First-principles data

We ran r2SCAN on Y3Sc2Mg3 (Immm) and found that its mean atomic volume is 27.1 Å^3/atom. We ran r2SCAN+U on BaLa₂Co₃O₉ (#8) and found that its mean atomic volume is 11.8 Å^3/atom. When La14Co3Pt6 (P3m1) is calculated with r2SCAN, the mean atomic volume is 27.8 Å^3/atom. When Ni₂₀Zn₃P₆ (#225) is calculated with r2SCAN, the mean atomic volume is 11.2 Å^3/atom. We ran r2SCAN+rVV10 on Cs₂KLuAs₂ (#72) and found that its mean atomic volume is 37.1 Å^3/atom. When Ca₅Ge₃H (#140) is calculated with r2SCAN, the mean atomic volume is 23.9 Å^3/atom. When LaCu2PuO2Te2 (P4mm) is calculated with r2SCAN, the mean atomic volume is 20.0 Å^3/atom. We ran r2SCAN on Gd2GaSbO7 (Imma) and found that its mean atomic volume is 12.3 Å^3/atom. When RbBiCl₄ (#15) is calculated with r2SCAN+rVV10, the mean atomic volume is 34.1 Å^3/atom. When Rb₃(SO₄)F (#140) is calculated with r2SCAN, the mean atomic volume is 18.1 Å^3/atom. When LiFePtO₄ (#74) is calculated with r2SCAN+U, the mean atomic volume is 11.0 Å^3/atom. We ran r2SCAN on SmRu4B4 (I41/acd) and found that its mean atomic volume is 11.7 Å^3/atom. We ran r2SCAN+U+rVV10 on CsTl₂VCl₆ (#148) and found that its mean atomic volume is 31.1 Å^3/atom. We ran r2SCAN on Ba₂PuO₅(OH) (#1) and found that its mean atomic volume is 16.1 Å^3/atom. When Y₃RuIn₅ (#189) is calculated with r2SCAN, the mean atomic volume is 24.1 Å^3/atom. When Rb3Ce2MnS6 (C2/m) is calculated with r2SCAN+rVV10, the mean atomic volume is 27.1 Å^3/atom.